Calculated properties

r2SCAN+rVV10 predicts that Al5Sb4P (Cc) has a mean atomic volume of 27.1 Å³/atom.